Compound  Symmetry  Case  Method  Remark  Result
SiO2(101) (α-cristobalite, single SiOH: 4.9 nm⁻²)  -  surface O atom (bonded to Si, and to Al of the adsorbate; 0.3 Å below the adsorbate-free surface's top heavy atom) beside the adsorbed product of the step O-AlMe(OiPr)* → O-AlHMe* + Me2C=O (earlier: AlMe2(OiPr) monomer binds at O-H and loses Me as CH4), coverage 0.61 per nm²  HSE06 ΔSCF on r2SCAN+rVV10 geometries  its lab check passed, but had no case like this; the product may have lower forms  core-level O 1s binding energy (from the vacuum level of the adsorbate-free surface, calibrated to one measured line) 536.65 eV; core-level O 1s binding-energy shift (relative to the substrate's own line) -1.30 eV
TiN  Fm-3m  open step edge running parallel to [11-2] on Ti-terminated (111) terraces, unreconstructed, one layer high, from the vicinal (153) surface with terraces 4.5 Å wide, second lowest-energy edge termination in PBEsol at midway chemical potentials, whose least coordinated atom is Ti with 2 neighbours, stoichiometric, for the Ti atom with 4 neighbours within 2.53 Å  DFT-PBEsol  -  outward displacement from the bulk site (normal to the vicinal surface) -0.10 Å; mean change in its bond lengths from the bulk -2.0 %; centre of its occupied d states (relative to the Fermi level) -2.86 eV
Al7BN8  Cm  Ba atom occupying an Al lattice site, an ordered alloy, on the 4b site with 4 N neighbours at a mean 1.90 Å  DD-RSH-CAM  a lower state may be missing; this method missed its lab check on levels  zero phonon line (electron capture at charge 0) 3.79 eV; relaxation energy (electron capture at charge 0) 0.78 eV; mean phonon energy (electron capture at charge 0) 77 meV; lower bound on the Huang Rhys factor (electron capture at charge 0) 10.0; classical barrier to nonradiative capture (electron capture at charge 0) 2.93 eV; emission peak if radiative (electron capture at charge 0) 3.02 eV
a free-standing (100) film of 6 cation layers cut from non-polar orthorhombic (Pbcn) Hf0.5Zr0.5O2  -  indexed on a 4.9 × 5.7 × 5.2 Å cell, Hf and Zr in alternate planes, with 1 H2O taken up on each face per 30 Å² cell  LDA on r2SCAN+rVV10 geometries  the same calculation in r2SCAN+rVV10 missed its lab check; the bare film is only metastable  energy change from the bare film (per H2O taken up, negative if favorable) -2.225 eV
pristine (111) facet of Cu  -  ordered monolayer of the alcohol C10H5F17O (R-OH → RO* + ½ H2, R = 1H,1H,2H,2H-perfluorodecyl), 2.6 molecules per nm², 1 per cell  r2SCAN+rVV10 on rev-vdW-DF2 geometries  not checked against measurements  reaction energy per molecule (from the uncoated surface and the gas, negative if favourable) -1.10 eV; work function of the uncoated surface 4.97 eV
otherwise clean Ge(001)-2×1  -  reaction SiH2CH3* → SiH(CH3)* + H* (decomposition of an adsorbed fragment; the group's H moves to a surface Ge atom that is bonded to its site, and its Si atom bonds to a surface Ge atom that is bonded to its site) at neighbouring atoms of two dimers in one row (Ge-SiH2CH3 and Ge-H), 2.56 nm² cell  transition-state theory on r2SCAN+rVV10  this method missed its lab check on barriers; a state with two lone dangling bonds may have a lower, spin-polarized form; the reference surface relaxed to a lower form  log10 of the rate constant of crossing the barrier in s⁻¹ (300 °C) 7.8; log10 of the rate constant of crossing the barrier in s⁻¹ (400 °C) 8.5; log10 of the rate constant of crossing the barrier in s⁻¹ (500 °C) 9.1
abstraction reaction RhH(PF3)4 + CH3 → Rh(PF3)4 + CH4 in the gas phase  -  -  PW6B95-D3(BJ)//ωB97X-D3(BJ)  the same calculation in ωB97M-V missed its lab check on transition metals' reaction enthalpies  reaction enthalpy at 298 K -130.2 kJ/mol
breaking of the silicon-silicon bond in Si(SiH3)F2-SiH3 (a molecular model of silicon) by the HF2⁻ ion in water  -  1 further explicit water, etchant at 1 mol/L, associative path  ωB97M-V/SMD//B3LYP-D4  this method missed its lab check; with so few waters the barrier may be far off  gas-phase electronic part of the Gibbs energy barrier at 25 °C 54.1 kJ/mol; continuum solvation part of the Gibbs energy barrier at 25 °C 5.8 kJ/mol; zero-point part of the Gibbs energy barrier at 25 °C -7.1 kJ/mol; thermal enthalpy part of the Gibbs energy barrier at 25 °C -1.0 kJ/mol; entropic (-TΔS) part of the Gibbs energy barrier at 25 °C 2.2 kJ/mol